{"compound": "SrRuO3", "space_group": "I4/mcm", "system": "+2% uniaxial strain along [001], other dimensions held", "method": "HSE06", "D(E) averaged from about 0.2 eV below to about 0.2 eV above EF [states/eV per atom]": 0.168, "spin polarization ratio near the Fermi energy [%]": -99.70, "largest local spin magnetic moment μ_spin [μB]": 1.260, "E(ε) − E(0) [meV atom⁻¹]": 4.576, "axial stress under uniaxial loading (tensile positive) [GPa]": 6.051, "lab value": "unstrained SrRuO3 (perovskite, Pnma): ordered moment 1.4 μB (for Ru, neutron diffraction)"}
{"compound": "Zr₅Si", "space_group": "R32, No. 155", "system": "on the lattice of Ti5Si", "method": "HSE06", "D(E) averaged from about 0.2 eV below to about 0.2 eV above EF [states/eV per atom]": 0.658}